| Formula | Case | Functional | Remark | Result |
|---|---|---|---|---|
| non-crystalline InGaZnO4 formed by cooling at 270 kelvin per picosecond | O atom (bonded to 2 In, 1 Ga and 1 Zn; to 2 In and 1 Ga without the defect; 3.74 Å from the defect) at interstitial H (charge +1; as a hydroxyl; nearest metals Zn at 2.3 Å, Zn at 2.4 Å, Ga at 2.5 Å, Ga at 2.8 Å and In at 3.2 Å) | DFT-r2SCAN | not checked against measurements; a learned potential made the glass; without the cell's charged background, about 0.2 eV higher per unit of positive charge; with the core hole its sign may differ | initial-state O 1s core-level binding energy shift relative to the O average in the defect-free film 0.14 eV; initial-state O 1s core-level binding energy shift relative to the same atom in the defect-free structure 0.34 eV |
| bare TiN(100) surface | bis(ethylcyclopentadienyl)ruthenium adsorbed on a full inhibitor layer of trimethoxy(phenyl)silane (bound by SiPh(OMe)3 → SiC8H11O2* + CH3O*; 1.1 per nm²), at a gas pressure of 10 Pa, in a 1.78 nm² simulation cell | transition-state theory on optB88-vdW//r²SCAN+rVV10 | not checked against measurements; with estimated vibrations | log10 θ_mol,eq (fractional, non-reactive) at 250 °C -3.8 |